Relaxed structures from a DFT study of N on O's site next to interstitial H in InGaZnO4 (P2/m)

They can include metastable forms and reference structures, such as a clean host or a free molecule. Learned potentials proposed many of the starting structures, and made any amorphous part.

A periodic cell (Ga24HIn24NO95Zn24, charge +2), relaxed in HSE06:
169
Lattice="-6.6269 -7.6318 8.5523 -6.6422 7.5823 -8.6074 -3.3892 -9.5682 -8.6349" pbc="T T T"
O -9.957 -1.925 -14.926
Ga -8.355 -2.909 -14.746
O -6.761 -5.794 -12.779
O -13.263 -5.692 -12.766
O -8.32 -2.909 -12.818
O -9.961 -0.016 -12.841
O -11.654 -2.866 -12.681
O -8.278 2.799 -12.686
O -10.208 -5.854 -12.463
In -9.976 -1.906 -11.758
In -8.366 -4.827 -11.672
In -8.332 0.909 -11.66
In -6.689 -1.967 -11.621
In -11.697 -4.661 -11.523
O -6.719 -3.886 -10.66
O -8.364 -0.994 -10.663
O -8.395 -6.753 -10.563
O -9.906 -3.759 -10.627
O -6.7 1.847 -10.474
O -12.48 -7.534 -10.183
N -13.221 -7.707 -8.897
O -11.578 -4.832 -8.896
Ga -14.953 -6.766 -8.817
Zn -5.008 -6.72 -8.689
Ga -10.002 -3.876 -8.677
Zn -6.685 -3.863 -8.676
Zn -8.346 -0.99 -8.692
Ga -6.716 -9.589 -8.606
Ga -8.348 -6.735 -8.61
Ga -13.317 -9.593 -8.508
Ga -5.035 -1.015 -8.543
Ga -6.7 1.858 -8.537
O -6.743 -7.703 -8.422
Zn -11.596 -6.674 -8.406
O -8.406 -4.854 -8.431
O -10.05 -1.997 -8.382
O -6.736 3.73 -8.393
O -9.936 -7.661 -8.32
O -4.977 -4.776 -8.292
O -6.661 -1.918 -8.267
O -8.316 0.946 -8.209
O -14.91 -6.827 -6.574
O -6.736 -9.59 -6.467
O -13.367 -9.538 -6.501
O -10.121 -3.967 -6.546
O -13.183 -3.911 -6.464
O -8.372 -6.738 -6.447
O -4.919 -6.681 -6.373
O -3.37 -3.901 -6.43
O -11.697 -1.065 -6.416
O -5.048 -1.03 -6.435
O -6.71 1.864 -6.351
O -8.322 4.722 -6.413
O -9.951 -9.526 -6.349
O -11.574 -6.638 -6.342
O -6.621 -3.832 -6.342
O -8.263 -0.953 -6.252
Ga -8.338 -10.508 -6.167
Ga -3.291 -7.632 -6.201
Ga -4.991 -4.798 -6.161
O -4.984 4.744 -6.219
Zn -11.659 -10.538 -6.08
Zn -5.025 -10.486 -6.066
Ga -9.941 -7.668 -6.094
Zn -6.647 -7.651 -6.087
Zn -8.344 -4.805 -6.07
Zn -9.981 -1.992 -6.128
Ga -6.651 -1.95 -6.143
Zn -3.334 -1.959 -6.059
Ga -8.308 0.926 -6.12
O -9.914 1.924 -6.137
Zn -4.99 0.908 -6.043
Zn -13.278 -7.66 -5.943
Ga -11.64 -4.8 -5.922
Zn -6.69 3.779 -5.902
O -13.368 -2.069 -4.27
O -8.369 -10.483 -4.23
O -10.018 -7.641 -4.18
O -5.017 -4.799 -4.211
O -6.635 -1.967 -4.193
O -10.042 -13.37 -4.146
O -11.661 -10.505 -4.106
O -6.658 -7.609 -4.098
O -11.659 -4.823 -4.083
O -8.329 -4.782 -4.077
O -9.961 -1.994 -4.128
O -3.322 -1.931 -4.069
O -11.656 0.854 -4.135
O -8.326 0.934 -4.1
O -4.956 0.902 -4.056
O -13.247 -7.657 -4.029
In -10.086 1.94 -3.371
In -11.742 -1.082 -3.305
In -8.278 -1.035 -3.162
In -11.688 -12.442 -3.123
In -8.403 -12.384 -3.148
In -10.012 -9.566 -3.088
In -6.705 -9.511 -3.113
In -8.328 -6.694 -3.066
In -5.003 -6.689 -3.105
In -6.656 -3.864 -3.067
In -3.344 -3.848 -3.111
In -11.64 -6.738 -2.954
In -13.334 -3.886 -2.996
In -9.965 -3.864 -3.012
In -4.974 -1.018 -3.044
In -1.705 -0.985 -3.045
In -6.59 1.777 -3.038
In -3.329 1.873 -3.032
O -11.722 -14.364 -2.123
O -8.456 -14.307 -2.132
O -6.795 -11.407 -2.104
O -8.366 -8.606 -2.087
O -3.369 -5.741 -2.077
O -11.656 -2.885 -2.071
O -5.007 -2.927 -2.058
O -6.676 -0.084 -2.061
O -10.03 -11.47 -1.999
O -4.999 -8.576 -1.97
O -9.99 -5.771 -2.028
O -11.651 -8.647 -1.93
O -6.649 -5.749 -1.943
O -8.31 -2.893 -1.935
O -1.714 -2.883 -1.911
O -10.036 -0.541 -1.85
O -3.337 -0.029 -1.92
H -10.177 -1.472 -1.622
Zn -13.241 -0.065 -0.154
Ga -10.003 -11.499 -0.061
Zn -6.679 -11.487 -0.109
Zn -8.335 -8.618 -0.106
Zn -3.349 -5.718 -0.123
Zn -11.671 -2.915 -0.06
Zn -4.985 -2.885 -0.078
Zn -6.641 -0.027 -0.062
Ga -5.016 -8.61 -0.049
Zn -9.984 -5.753 -0.04
Ga -6.675 -5.753 -0.003
Ga -8.319 -2.904 0.029
Ga -1.69 -2.867 0.038
O -8.399 -12.482 0.116
O -9.902 -15.271 0.205
O -10.043 -9.622 0.177
O -11.722 -6.751 0.197
O -5.039 -6.726 0.232
O -6.705 -3.869 0.22
O -1.705 -0.987 0.212
O -6.608 -9.536 0.287
O -8.269 -6.682 0.294
O -9.946 -3.797 0.303
O -8.33 -1.031 0.252
O -4.93 -0.952 0.327
O -3.282 -3.814 0.377
O -11.551 -0.986 0.375
O -6.705 -5.767 2.145
O -8.256 -8.587 2.223
O -9.911 -5.719 2.235
O -8.377 -2.91 2.171
O -4.907 -2.827 2.323
Ga -6.657 -9.58 2.381
Ga -8.297 -6.704 2.434
Zn -5.002 -6.695 2.449
Zn -8.298 -12.471 2.47
Ga -9.97 -3.839 2.467
Zn -6.647 -3.823 2.518
Ga -3.285 -3.763 2.48
O -8.325 -6.716 4.379
In -6.694 -5.737 5.49
O -6.657 -7.69 6.464

A periodic cell (Ga24HIn24NO95Zn24, charge +1, net moment 1 μB), relaxed in HSE06:
169
Lattice="-6.6269 -7.6318 8.5523 -6.6422 7.5823 -8.6074 -3.3892 -9.5682 -8.6349" pbc="T T T"
O -9.952 -1.95 -14.945
Ga -8.351 -2.908 -14.697
O -8.347 -2.92 -12.76
O -9.975 -0.093 -12.805
O -10.001 -5.769 -12.674
O -6.711 -5.78 -12.734
O -11.638 -2.933 -12.694
O -8.296 2.801 -12.658
In -11.681 -4.838 -11.696
In -10.001 -1.987 -11.667
In -8.327 0.884 -11.661
In -8.372 -4.823 -11.644
In -6.701 -1.963 -11.622
O -11.727 -6.756 -10.715
O -6.73 -3.881 -10.63
O -8.37 -1.023 -10.647
O -8.364 -6.734 -10.54
O -10.017 -3.881 -10.542
Ga -13.407 -9.572 -8.706
Zn -11.689 -6.734 -8.729
Zn -5.022 -6.706 -8.661
Zn -6.699 -3.861 -8.665
Zn -8.344 -1.015 -8.677
Ga -6.678 -9.53 -8.62
Ga -8.382 -6.734 -8.606
Ga -10.031 -3.87 -8.609
Ga -5.03 -1 -8.571
Ga -6.676 1.844 -8.585
Ga -8.253 4.718 -8.597
O -13.4 -7.726 -8.451
O -6.747 -7.674 -8.399
O -8.415 -4.844 -8.377
O -10.062 -1.989 -8.398
O -6.688 3.729 -8.386
O -9.988 -7.656 -8.331
O -11.62 -4.807 -8.311
O -4.984 -4.763 -8.27
O -8.283 0.918 -8.274
O -6.637 -1.929 -8.249
O -13.381 -9.632 -6.474
O -6.749 -9.623 -6.473
O -15.019 -6.764 -6.493
O -8.405 -6.769 -6.471
O -3.372 -3.851 -6.451
O -9.981 -9.573 -6.399
O -11.614 -6.708 -6.371
O -10.062 -3.877 -6.443
O -13.251 -3.832 -6.369
O -11.675 -1.009 -6.437
O -5.045 -1.014 -6.411
O -9.938 1.899 -6.367
O -6.697 1.852 -6.443
O -8.352 4.699 -6.435
O -4.948 -6.682 -6.348
O -6.598 -3.826 -6.257
O -8.266 -0.96 -6.279
Ga -8.356 -10.517 -6.155
Ga -10.008 -7.677 -6.174
Ga -11.654 -4.825 -6.182
Ga -4.965 -4.798 -6.183
Ga -6.648 -1.934 -6.151
Ga -8.309 0.937 -6.177
O -4.946 4.79 -6.234
Zn -5.029 -10.517 -6.066
Zn -13.326 -7.69 -6.089
Zn -6.679 -7.671 -6.1
Ga -3.339 -7.653 -6.138
Zn -8.351 -4.819 -6.132
Zn -9.982 -1.948 -6.06
Zn -11.694 -10.455 -5.966
Zn -3.324 -1.913 -6.031
Zn -5.005 0.919 -6.026
Zn -6.653 3.78 -6.022
O -6.744 -13.352 -4.247
O -8.37 -10.569 -4.236
O -10.011 -7.712 -4.229
O -11.668 -4.861 -4.233
O -4.911 -4.829 -4.234
O -13.266 -1.976 -4.223
O -6.657 -1.953 -4.17
O -8.306 0.975 -4.229
O -13.292 -7.699 -4.102
O -6.645 -7.694 -4.132
O -8.335 -4.827 -4.139
O -11.623 0.922 -4.132
O -9.995 -13.369 -4.043
O -11.645 -10.543 -4.041
O -9.845 -2.018 -4.01
O -3.321 -1.931 -4.037
O -4.967 0.936 -4.035
In -6.582 -3.935 -3.332
In -8.283 -0.89 -3.188
In -9.999 -9.589 -3.065
In -6.676 -9.584 -3.113
In -11.661 -6.759 -3.094
In -8.329 -6.757 -3.145
In -4.976 -6.759 -3.119
In -10.017 -3.961 -3.149
In -13.288 -3.881 -3.105
In -11.61 -1.012 -3.119
In -9.98 1.888 -3.121
In -11.674 -12.45 -3.029
In -8.351 -12.426 -3.031
In -3.305 -3.85 -3.041
In -4.98 -0.985 -3.042
In -6.632 1.897 -3.045
In -3.314 1.877 -3.028
O -11.692 -14.379 -2.088
O -6.699 -11.478 -2.082
O -8.343 -8.653 -2.107
O -6.623 -5.857 -2.083
O -10.003 -5.815 -2.105
O -3.366 -5.773 -2.066
O -11.61 -2.944 -2.122
O -6.689 -0.061 -2.078
O -8.349 -14.347 -1.98
O -11.658 -8.641 -1.956
O -5.01 -8.629 -1.963
O -13.296 -5.782 -1.972
O -5.023 -2.937 -2.017
O -9.957 -0.035 -2.017
O -10.003 -11.479 -1.945
O -1.65 -2.859 -1.931
O -3.297 -0.019 -1.931
O -7.972 -3.45 -1.755
H -6.393 -3.338 -0.684
N -7.282 -3.804 -0.513
Ga -6.768 -5.807 -0.181
Zn -6.677 -11.458 -0.092
Zn -8.335 -8.635 -0.12
Zn -3.363 -5.774 -0.093
Zn -10.01 -5.745 -0.119
Zn -11.672 -2.879 -0.145
Zn -4.586 -2.656 -0.124
Zn -6.675 -0.01 -0.091
Ga -8.361 -14.332 -0.031
Ga -9.995 -11.473 -0.005
Ga -5.029 -8.603 -0.03
O -8.388 -12.457 0.148
O -8.423 -0.979 0.11
O -10.044 -9.593 0.176
O -11.697 -6.756 0.176
O -5.124 -6.713 0.167
O -1.712 -0.987 0.221
O -9.95 -15.269 0.256
O -6.621 -9.519 0.303
O -8.326 -6.704 0.257
O -3.185 -3.836 0.29
O -11.564 -0.969 0.273
O -4.924 -0.843 0.267
O -10.039 -3.816 0.362
Ga -8.558 -2.764 0.393
O -6.736 -5.604 1.976
O -4.96 -2.847 2.097
O -8.236 -8.535 2.265
O -9.914 -5.711 2.267
O -8.363 -2.895 2.259
Ga -6.632 -9.53 2.438
Ga -8.282 -6.649 2.416
Zn -8.309 -12.414 2.521
Zn -5.044 -6.632 2.475
Ga -3.305 -3.812 2.464
Ga -10.024 -3.865 2.561
Zn -6.606 -3.798 2.691
O -8.26 -6.66 4.365
In -8.279 -8.593 5.473
In -6.625 -5.745 5.56
O -6.638 -7.671 6.511
Zn -6.625 -7.63 8.5

A periodic cell (Ga24HIn24NO95Zn24, charge +2, net moment 2 μB), relaxed in HSE06:
169
Lattice="-6.6269 -7.6318 8.5523 -6.6422 7.5823 -8.6074 -3.3892 -9.5682 -8.6349" pbc="T T T"
O -9.985 -1.96 -14.955
Ga -8.373 -2.921 -14.747
O -13.321 -5.798 -12.835
O -6.712 -5.788 -12.784
O -8.35 -2.911 -12.811
O -10.001 -0.07 -12.777
O -11.658 -2.925 -12.676
O -8.311 2.728 -12.704
O -10.041 -5.803 -12.649
In -11.689 -4.834 -11.666
In -8.361 -4.834 -11.681
In -10.012 -1.977 -11.671
In -6.687 -1.972 -11.658
In -8.334 0.887 -11.471
O -6.711 -3.887 -10.677
O -11.776 -6.8 -10.629
O -8.365 -6.734 -10.557
O -10.01 -3.885 -10.566
O -8.355 -1.056 -10.646
Zn -11.65 -6.738 -8.666
Zn -5.035 -6.72 -8.681
Zn -6.687 -3.864 -8.687
Ga -6.718 -9.596 -8.62
Ga -8.351 -6.73 -8.616
Ga -10.004 -3.877 -8.619
Zn -8.332 -1.022 -8.644
Ga -5.033 -0.998 -8.594
Ga -6.668 1.859 -8.563
Ga -8.32 4.706 -8.605
N -13.391 -7.741 -8.384
O -6.745 -7.711 -8.423
O -8.4 -4.852 -8.42
O -10.054 -2.002 -8.42
O -6.714 3.738 -8.39
O -9.955 -7.652 -8.317
O -11.608 -4.8 -8.318
O -4.98 -4.789 -8.294
O -6.621 -1.933 -8.291
O -8.277 0.932 -8.32
O -6.736 -9.602 -6.471
O -13.393 -9.545 -6.514
O -8.379 -6.74 -6.462
O -10.024 -3.885 -6.459
O -11.675 -1.035 -6.468
O -9.955 -9.549 -6.382
O -11.581 -6.683 -6.38
O -13.222 -3.808 -6.375
O -3.437 -3.828 -6.441
O -5.055 -0.997 -6.438
O -6.694 1.846 -6.442
O -8.334 4.695 -6.433
O -4.982 -6.674 -6.337
O -6.613 -3.816 -6.335
O -8.254 -0.958 -6.342
O -9.897 1.891 -6.324
O -4.93 4.771 -6.27
Ga -8.336 -10.526 -6.181
O -15.011 -6.764 -6.177
Ga -11.618 -4.785 -6.151
Zn -11.655 -10.547 -6.115
Zn -5.059 -10.541 -6.051
Ga -9.954 -7.674 -6.148
Zn -6.695 -7.673 -6.058
Ga -3.438 -7.694 -6.106
Zn -8.322 -4.804 -6.061
Ga -5.014 -4.787 -6.13
Zn -9.971 -1.949 -6.071
Ga -6.642 -1.936 -6.135
Ga -8.286 0.919 -6.141
Zn -13.191 -7.7 -6.046
Zn -3.359 -1.89 -6.034
Zn -4.992 0.928 -6.022
Zn -6.646 3.776 -6.018
H -14.981 -6.513 -5.24
O -8.352 -10.508 -4.234
O -10.006 -7.672 -4.222
O -11.651 -4.827 -4.223
O -5.005 -4.806 -4.194
O -13.307 -1.968 -4.225
O -6.652 -1.942 -4.192
O -8.281 0.916 -4.192
O -9.999 -13.385 -4.128
O -11.652 -10.521 -4.135
O -13.302 -7.657 -4.107
O -6.656 -7.649 -4.079
O -8.303 -4.792 -4.079
O -9.95 -1.934 -4.085
O -3.31 -1.926 -4.055
O -11.613 0.899 -4.118
O -4.971 0.933 -4.038
In -8.352 -12.412 -3.183
In -9.954 1.846 -3.191
In -11.671 -12.455 -3.12
In -10.003 -9.577 -3.102
In -6.686 -9.559 -3.077
In -11.636 -6.72 -3.078
In -8.328 -6.708 -3.082
In -5.019 -6.701 -3.066
In -13.3 -3.881 -3.123
In -9.975 -3.855 -3.086
In -6.659 -3.849 -3.075
In -3.345 -3.845 -3.082
In -11.642 -1.014 -3.114
In -8.297 -1.004 -3.091
In -4.988 -0.988 -3.055
In -1.678 -0.974 -3.028
In -6.632 1.857 -3.023
In -3.322 1.879 -3.031
O -11.666 -14.381 -2.112
O -8.336 -14.347 -2.057
O -6.736 -11.501 -2.088
O -8.364 -8.629 -2.097
O -10.001 -5.769 -2.09
O -11.659 -2.92 -2.107
O -5.015 -2.906 -2.071
O -9.99 -11.501 -1.997
O -11.66 -8.632 -1.996
O -5.012 -8.604 -1.953
O -13.285 -5.766 -1.97
O -6.662 -5.748 -1.954
O -3.386 -5.737 -2.038
O -8.314 -2.891 -1.953
O -6.678 -0.053 -2.047
O -9.967 -0.026 -1.988
O -1.675 -2.901 -1.949
O -3.327 -0.026 -1.926
Ga -8.392 -14.306 -0.215
Ga -10.032 -11.477 -0.062
Zn -6.668 -11.459 -0.115
Zn -8.334 -8.607 -0.111
Zn -9.981 -5.758 -0.101
Zn -11.634 -2.928 -0.125
Zn -4.991 -2.884 -0.094
Ga -9.971 -0.117 -0.091
Zn -6.637 -0.03 -0.067
Ga -5.021 -8.609 -0.015
Ga -6.677 -5.755 -0.017
Zn -3.353 -5.725 -0.048
Ga -8.324 -2.919 -0.017
O -10.05 -9.605 0.139
O -11.692 -6.753 0.148
O -8.412 -12.492 0.231
O -5.064 -6.724 0.201
O -6.708 -3.872 0.202
O -8.367 -1.034 0.214
O -1.711 -0.996 0.195
O -6.625 -9.528 0.278
O -8.275 -6.673 0.286
O -9.929 -3.82 0.294
O -3.282 -3.787 0.328
O -11.564 -0.991 0.309
O -4.931 -0.951 0.321
O -9.888 -15.222 0.361
O -8.26 -8.567 2.23
O -6.702 -5.765 2.154
O -9.912 -5.715 2.246
O -8.354 -2.906 2.156
O -4.912 -2.84 2.295
Zn -8.327 -12.195 2.448
Ga -6.637 -9.504 2.438
Ga -8.302 -6.686 2.434
Ga -3.294 -3.803 2.448
Zn -4.989 -6.678 2.496
Ga -9.945 -3.839 2.457
Zn -6.638 -3.827 2.511
O -8.316 -6.71 4.384
In -6.657 -5.752 5.445
O -6.647 -7.632 6.523
Zn -6.625 -7.628 8.504

A periodic cell (Ga24HIn24NO95Zn24), relaxed in HSE06:
169
Lattice="-6.6269 -7.6318 8.5523 -6.6422 7.5823 -8.6074 -3.3892 -9.5682 -8.6349" pbc="T T T"
O -9.97 -1.954 -14.944
Ga -8.346 -2.927 -14.721
O -13.343 -5.788 -12.869
O -6.706 -5.773 -12.793
O -8.439 -2.951 -12.765
O -9.998 -5.772 -12.699
O -11.672 -2.919 -12.675
O -10.047 -0.089 -12.743
O -8.322 2.813 -12.615
In -11.681 -4.838 -11.704
In -8.368 -4.826 -11.661
In -10.029 -1.979 -11.635
In -8.352 0.915 -11.483
O -11.71 -6.761 -10.759
O -6.718 -3.851 -10.696
O -8.349 -1.045 -10.658
O -8.359 -6.732 -10.566
O -10.038 -3.894 -10.543
Ga -14.924 -6.792 -8.818
Zn -11.719 -6.772 -8.769
Zn -16.62 -9.579 -8.715
Zn -5.008 -6.721 -8.677
Zn -13.331 -3.927 -8.705
Zn -6.685 -3.858 -8.716
Zn -8.33 -1.03 -8.673
Ga -6.716 -9.577 -8.622
Ga -8.362 -6.731 -8.62
Ga -10.026 -3.898 -8.605
Ga -5.041 -1.003 -8.643
Ga -6.663 1.864 -8.577
O -6.741 -7.698 -8.425
O -8.397 -4.85 -8.426
O -10.06 -2.007 -8.42
O -6.708 3.751 -8.394
N -13.377 -7.724 -8.337
O -9.969 -7.632 -8.319
O -11.619 -4.83 -8.293
O -4.987 -4.785 -8.285
O -6.618 -1.933 -8.283
O -8.274 0.93 -8.327
O -6.739 -9.598 -6.465
O -8.364 -6.74 -6.46
O -10.026 -3.89 -6.466
O -11.692 -1.048 -6.468
O -6.698 1.847 -6.458
O -9.948 -9.545 -6.377
Zn -13.136 -7.791 -6.352
O -3.417 -3.85 -6.426
O -8.258 -0.965 -6.359
O -5.049 -1.008 -6.424
O -9.906 1.896 -6.364
O -8.339 4.709 -6.446
O -4.984 -6.67 -6.316
O -13.247 -3.839 -6.345
O -6.615 -3.818 -6.325
O -4.925 4.763 -6.315
Ga -8.342 -10.513 -6.168
O -13.36 -9.703 -6.178
O -11.519 -6.671 -6.22
Ga -11.625 -4.808 -6.155
Ga -8.292 0.916 -6.163
Zn -11.641 -10.573 -6.087
Zn -5.043 -10.519 -6.05
Ga -9.949 -7.666 -6.149
Ga -3.425 -7.679 -6.09
O -15.052 -6.763 -6.099
Zn -8.326 -4.806 -6.06
Ga -5.013 -4.785 -6.124
Zn -9.975 -1.958 -6.082
Ga -6.641 -1.936 -6.147
Zn -4.992 0.922 -6.051
Zn -6.689 -7.67 -6.047
Zn -3.36 -1.912 -6.027
Zn -6.637 3.783 -6.043
H -14.672 -6.962 -5.222
O -8.35 -10.515 -4.222
O -9.972 -7.696 -4.2
O -13.39 -7.595 -4.168
O -11.655 -4.775 -4.204
O -5.011 -4.795 -4.181
O -13.311 -1.95 -4.217
O -6.656 -1.94 -4.199
O -8.293 0.908 -4.232
O -10.015 -13.37 -4.139
O -11.598 -10.542 -4.088
O -6.668 -7.655 -4.065
O -8.309 -4.794 -4.075
O -9.954 -1.95 -4.104
O -11.611 0.911 -4.134
O -4.964 0.944 -4.061
O -3.313 -1.906 -4.044
In -13.342 -9.579 -3.257
In -8.358 -12.42 -3.165
In -11.668 -6.719 -3.184
In -9.948 1.865 -3.165
In -11.67 -12.444 -3.097
In -10.003 -9.579 -3.062
In -6.695 -9.572 -3.063
In -8.343 -6.713 -3.072
In -5.031 -6.702 -3.058
In -13.299 -3.854 -3.081
In -9.985 -3.851 -3.074
In -6.668 -3.843 -3.074
In -11.635 -0.999 -3.125
In -8.303 -0.996 -3.111
In -4.996 -0.97 -3.061
In -6.635 1.878 -3.074
In -3.353 -3.821 -3.048
In -1.674 -0.953 -3.018
In -3.322 1.896 -3.044
O -11.676 -14.372 -2.113
O -8.362 -14.336 -2.088
O -6.73 -11.511 -2.084
O -8.359 -8.635 -2.068
O -10.032 -5.781 -2.109
O -11.658 -2.889 -2.084
O -5.028 -2.887 -2.065
O -6.679 -0.037 -2.071
O -9.976 -11.51 -1.968
O -11.693 -8.609 -2.031
O -13.278 -5.76 -1.965
O -6.673 -5.746 -1.951
O -3.409 -5.73 -2.019
O -8.315 -2.883 -1.961
O -9.964 -0.038 -2.049
O -5.039 -8.609 -1.93
O -1.681 -2.854 -1.916
O -3.328 -0.006 -1.931
Zn -8.339 -8.624 -0.085
Zn -9.989 -5.758 -0.127
Zn -11.617 -2.874 -0.095
Zn -5.001 -2.861 -0.083
Ga -9.961 0.015 -0.141
Zn -6.659 -0.005 -0.076
Ga -10.005 -11.512 -0.033
Ga -5.039 -8.624 0.003
Ga -6.687 -5.748 -0.013
Zn -3.359 -5.723 -0.034
Ga -8.335 -2.885 -0.014
Ga -1.674 -2.85 0.023
O -10.067 -9.62 0.131
O -8.409 -12.529 0.241
O -11.691 -6.763 0.167
O -5.078 -6.732 0.207
O -6.714 -3.863 0.182
O -8.39 -1 0.192
O -1.701 -0.963 0.206
O -6.636 -9.561 0.296
O -8.284 -6.677 0.282
O -9.925 -3.827 0.269
O -3.285 -3.772 0.319
O -11.515 -0.936 0.323
O -4.934 -0.924 0.304
O -9.883 -15.197 0.361
O -6.708 -5.763 2.14
O -8.344 -2.923 2.125
O -8.266 -8.571 2.228
O -9.909 -5.711 2.245
O -4.923 -2.824 2.264
Ga -6.652 -9.54 2.445
Ga -8.306 -6.686 2.433
Ga -3.303 -3.794 2.438
Zn -8.333 -12.323 2.54
Zn -4.995 -6.684 2.494
Ga -9.942 -3.833 2.451
Zn -6.638 -3.825 2.513
O -8.308 -6.699 4.381
In -6.644 -5.732 5.456
O -6.641 -7.617 6.529

A periodic cell (Ga24HIn24NO95Zn24, charge +1, net moment 1 μB), relaxed in HSE06:
169
Lattice="-6.6269 -7.6318 8.5523 -6.6422 7.5823 -8.6074 -3.3892 -9.5682 -8.6349" pbc="T T T"
O -9.958 -1.94 -14.941
Ga -8.347 -2.913 -14.738
O -6.692 -5.769 -12.805
O -8.358 -2.921 -12.797
O -10.005 -0.067 -12.787
O -10.003 -5.772 -12.696
O -11.647 -2.924 -12.691
O -8.314 2.808 -12.649
In -11.676 -4.836 -11.698
In -8.36 -4.825 -11.692
In -10.005 -1.977 -11.675
In -6.691 -1.959 -11.678
In -8.334 0.888 -11.659
O -11.714 -6.753 -10.713
O -6.722 -3.874 -10.675
O -8.361 -1.029 -10.667
O -8.359 -6.724 -10.567
O -10.006 -3.883 -10.563
Ga -13.377 -9.591 -8.656
Zn -11.681 -6.736 -8.723
Zn -5.039 -6.709 -8.675
Zn -6.692 -3.859 -8.703
Zn -8.333 -1.014 -8.685
Zn -9.971 1.832 -8.674
Ga -6.703 -9.573 -8.621
Ga -8.369 -6.737 -8.625
Ga -10.021 -3.887 -8.623
Ga -11.662 -1.059 -8.622
Ga -5.024 -0.999 -8.597
Ga -6.67 1.849 -8.591
Ga -8.303 4.713 -8.589
O -13.396 -7.721 -8.44
O -6.752 -7.701 -8.416
O -8.399 -4.851 -8.402
O -10.048 -2.007 -8.416
O -6.705 3.733 -8.383
O -9.974 -7.649 -8.333
O -11.621 -4.806 -8.327
O -4.99 -4.767 -8.275
O -6.621 -1.933 -8.275
O -8.266 0.921 -8.288
O -13.376 -9.624 -6.482
O -6.741 -9.606 -6.458
O -15.027 -6.767 -6.484
O -8.391 -6.763 -6.472
O -10.05 -3.891 -6.469
O -11.693 -1.043 -6.451
O -9.957 -9.553 -6.382
O -11.601 -6.697 -6.362
O -3.392 -3.859 -6.431
O -13.252 -3.847 -6.358
O -5.037 -1.005 -6.43
O -6.693 1.841 -6.432
O -8.346 4.696 -6.431
O -4.962 -6.668 -6.328
O -6.608 -3.816 -6.267
O -8.258 -0.968 -6.33
O -9.91 1.885 -6.347
O -4.91 4.772 -6.306
Ga -8.346 -10.507 -6.16
Ga -9.995 -7.667 -6.163
Ga -11.641 -4.818 -6.158
Ga -4.988 -4.788 -6.154
Ga -6.639 -1.924 -6.159
Zn -11.674 -10.54 -6.095
Zn -5.029 -10.517 -6.066
Zn -13.318 -7.686 -6.095
Zn -6.681 -7.663 -6.072
Ga -3.353 -7.644 -6.122
Zn -8.346 -4.82 -6.122
Zn -9.981 -1.959 -6.07
Ga -8.29 0.913 -6.136
Zn -3.349 -1.931 -6.018
Zn -4.985 0.93 -6.042
Zn -6.63 3.778 -6.046
O -6.728 -13.372 -4.235
O -8.357 -10.56 -4.235
O -10.001 -7.687 -4.221
O -11.648 -4.824 -4.214
O -4.978 -4.789 -4.189
O -13.306 -1.97 -4.211
O -6.635 -1.916 -4.193
O -8.31 0.915 -4.193
O -9.988 -13.381 -4.071
O -11.641 -10.539 -4.116
O -13.29 -7.673 -4.109
O -6.654 -7.654 -4.089
O -8.347 -4.823 -4.129
O -9.956 -1.938 -4.087
O -11.614 0.922 -4.086
O -4.962 0.947 -4.053
O -3.363 -1.942 -4.009
In -6.683 -3.858 -3.293
In -11.673 -12.442 -3.093
In -8.351 -12.433 -3.054
In -10.005 -9.585 -3.106
In -6.681 -9.574 -3.101
In -11.647 -6.728 -3.098
In -8.336 -6.726 -3.094
In -5.013 -6.713 -3.066
In -13.293 -3.875 -3.099
In -9.988 -3.861 -3.09
In -11.632 -1.005 -3.094
In -8.32 -0.985 -3.075
In -9.964 1.865 -3.083
In -6.644 1.884 -3.065
In -3.329 -3.853 -3.024
In -5 -0.953 -3.033
In -1.677 -0.969 -3.044
In -3.32 1.897 -3.047
O -11.7 -14.36 -2.108
O -6.704 -11.482 -2.089
O -8.356 -8.649 -2.105
O -9.998 -5.781 -2.091
O -3.374 -5.76 -2.05
O -11.655 -2.92 -2.092
O -6.673 -0.038 -2.063
O -8.351 -14.342 -1.975
O -10.01 -11.48 -1.974
O -11.653 -8.636 -1.985
O -5.021 -8.619 -1.956
O -13.297 -5.776 -1.979
O -6.669 -5.752 -1.99
O -8.308 -2.901 -1.997
O -5.068 -2.924 -1.989
O -9.972 -0.034 -1.963
O -1.678 -2.87 -1.923
O -3.321 -0.014 -1.93
H -6.635 -3.844 -1.039
Zn -6.683 -11.473 -0.098
Zn -8.334 -8.638 -0.12
Zn -9.966 -5.76 -0.108
Zn -11.631 -2.898 -0.11
Zn -6.642 -0.011 -0.077
Ga -8.366 -14.337 -0.028
Ga -10.009 -11.481 -0.03
Ga -6.644 -5.839 -0.004
N -6.682 -3.864 -0.033
Ga -8.369 -2.838 -0.011
Zn -4.929 -2.848 0.023
O -8.403 -12.457 0.154
O -10.046 -9.604 0.163
O -11.685 -6.752 0.161
O -5.038 -6.765 0.19
O -8.375 -0.983 0.179
O -1.716 -0.991 0.221
O -9.964 -15.261 0.259
O -6.63 -9.537 0.298
O -8.263 -6.706 0.286
O -9.923 -3.814 0.28
O -3.254 -3.802 0.306
O -11.568 -0.965 0.29
O -4.918 -0.918 0.3
O -6.693 -5.738 2.118
O -8.305 -2.925 2.114
O -9.891 -5.711 2.232
O -4.945 -2.856 2.175
O -8.264 -8.573 2.275
Ga -9.929 -3.832 2.444
Zn -8.321 -12.418 2.525
Ga -6.648 -9.549 2.453
Ga -8.289 -6.69 2.453
Zn -4.985 -6.692 2.543
Ga -3.288 -3.823 2.476
Zn -6.644 -3.839 2.637
O -8.293 -6.689 4.392
In -6.633 -5.738 5.555
O -6.662 -7.657 6.522
Zn -6.629 -7.627 8.51
